Within r²SCAN, the cobalt hafnium titanium silicide Co4HfTiSi4 in Cmmm is found to have a heat of formation of -0.6 eV atom⁻¹. Within HSE, intermetallic NiSn2 in Pnnm (remark: doubtful: it relaxed to a cell whose proportions differ from the given one's by over 8%) is found to have a calculated E_gap of 0.0 eV. Within GGA-PBEsol, RbNa2OCl in P4/mbm is found to have a photon energy at which the absorption coefficient reaches 10 μm⁻¹ of 3.686 eV, a R at 589 nm of 9.470 %, a n at 589 nm of 1.860, an optical constant k at λ = 589 nm of 0.196, a n at 193 nm of 1.752 and an optical constant k at λ = 193 nm of 0.603. CaYSeS in R3m (+3.6% shear, axes [0001] and [1-100]) was studied in r2SCAN+rVV10, where its density of states within about 0.2 eV of the Fermi energy equals 0.344 states/eV per atom, its mean Fermi velocity ⟨vF⟩ equals 6.349 10⁵ m/s, its total energy per atom referenced to zero strain equals 6.201 meV atom⁻¹ and its tangential stress equals 2.422 GPa.